DFT results

Q: What does PBEsol give for ThTc2Si2 (space group I4/mmm) (+0.8% biaxial strain in the (001) plane) (remark: doubtful)?
A: The energy relative to the unstrained structure is 0.756 meV per atom.

Task: estimate the PET-OMAD-S+D3(BJ) (machine-learned potential) result for Y3Ge6N11 (space group P4bm) (+1% biaxial strain in the (001) plane).
Answer: energy relative to the unstrained structure 1.395 meV per atom and mean biaxial stress (tension positive) 1.736 GPa

Q: What does PBEsol give for rhombohedral Hf2CN (space group R-3m, #166) (ε_biax = +1% in the (0001) plane) (remark: doubtful)?
A: The energy relative to the unstrained structure is 4.097 meV per atom.

Task: estimate the PET-OMat-S (machine-learned potential) result for trigonal HfMoN2 (space group P-3m1, #164) (ε_biax = +2% in the (0001) plane).
Answer: energy relative to the unstrained structure 8.783 meV per atom and mean biaxial stress (tension positive) 6.335 GPa

Task: estimate the EAM (force field) result for FeCoNi (space group P2/m) (+1.6% uniaxial strain along [001]).
Answer: energy relative to the unstrained structure 2.221 meV per atom and uniaxial stress σ (positive in tension) 3.914 GPa

Q: What does PET-OMAD-S (machine-learned potential) give for orthorhombic AgTlTe (space group Pnma, #62) (ε_biax = +1.6% in the (001) plane)?
A: The energy relative to the unstrained structure is 0.896 meV per atom and the mean biaxial stress (tension positive) is 0.088 GPa.

Q: What does PET-OMat-S (machine-learned potential) give for tetragonal HfTiVN3 (space group I4mm, #107) (ε_biax = +2.4% in the (001) plane)?
A: The energy relative to the unstrained structure is 20.84 meV per atom and the mean biaxial stress (tension positive) is 12.63 GPa.

Task: estimate the PET-OMat-S (machine-learned potential) result for Ti3HfCN3 (space group Amm2) (+2.25% biaxial strain in the (100) plane, other dimensions held).
Answer: energy relative to the unstrained structure 18.88 meV per atom and mean biaxial stress (tension positive) 12.45 GPa

Task: estimate the PET-MAD-S 1.6 (machine-learned potential) result for orthorhombic VW3 (space group Cmmm, #65) (ε_biax = +1% in the (001) plane).
Answer: energy relative to the unstrained structure 3.825 meV per atom and mean biaxial stress (tension positive) 3.964 GPa

Task: estimate the GFN1-xTB (tight binding) result for zinc-blende carborundum (ε_biax = +3% in the (110) plane).
Answer: energy relative to the unstrained structure 28.02 meV per atom and mean biaxial stress (tension positive) 12.72 GPa

Q: What does optB86b-vdW give for cubic lanthanum aluminium oxide (ε_biax = +1% in the (001) plane)?
A: The energy relative to the unstrained structure is 2.386 meV per atom and the mean biaxial stress (tension positive) is 3.709 GPa.

Task: estimate the PBE result for wurtzite indium mononitride (ε_biax = +3% in the (0001) plane).
Answer: energy relative to the unstrained structure 19.39 meV per atom and mean biaxial stress (tension positive) 6.418 GPa

Task: estimate the r2SCAN result for α-tungsten monoboride (space group I41/amd, #141) (uniaxially strained by -1% along [110]).
Answer: energy relative to the unstrained structure 2.050 meV per atom and uniaxial stress σ (positive in tension) -6.101 GPa

Task: estimate the PET-OMat-S (machine-learned potential) result for cubic rubidium chloride (space group Pm-3m, #221) (ε_biax = -1% in the (110) plane).
Answer: energy relative to the unstrained structure 0.602 meV per atom and mean biaxial stress (tension positive) -0.309 GPa

Q: What does PBEsol give for LaVO3 (space group R-3c) (+4.5% shear strain between [11-20] and [1-100]) (remark: doubtful: the cell may not be fully relaxed)?
A: The energy relative to the unstrained structure is 5.674 meV per atom and the shear stress is 3.435 GPa.

Task: estimate the r²SCAN+D3(BJ) result for tetragonal SrSbSe2F (space group P4/nmm, #129) (ε_biax = +2.4% in the (001) plane).
Answer: energy relative to the unstrained structure 8.145 meV per atom and mean biaxial stress (tension positive) 2.655 GPa